Simulation summary

According to r²SCAN+rVV10, BL CdPSe3 has a layer-breathing force constant per unit area (Kz) of 43.0 GPa/nm, a tangential interface stiffness (Kt) of 14.9 GPa/nm and a van der Waals gap (nucleus to nucleus) of 3.22 angstrom.

According to r²SCAN+rVV10, the Mg3Si2O5(OH)4 bilayer (space group No. 185) (remark: this method failed a lab check: normal stiffness) has a layer-breathing force constant per unit area (Kz) of 77.3 GPa/nm.